First-principles data

| Compound | Space group | System | Theory | DOS near EF (about ±0.4 eV) [states/eV per atom] |
|---|---|---|---|---|
| Ca2Ir2GaAl | C2/c | - | LDA | 0.411 |
| HfNb2Ti3C6 | C2/m | neutral titanium-on-niobium antisite defect, periodic cell with 36 atoms | HSE12s | 0.192 |